LaRhSn [P-62m, no. 189] by r2SCAN+rVV10 -> mass per unit volume 8.78 g/cc, decomposition energy (negative if stable) -63 meV/atom, atomization energy per atom 5.46 eV/atom, N(EF) 0.81 per eV per atom
Sc2Mg2Zr [I4/mmm, no. 139] by r2SCAN -> mass per unit volume 3.25 g/cc, decomposition energy (negative if stable) 2 meV/atom, atomization energy per atom 3.47 eV/atom, N(EF) 0.76 per eV per atom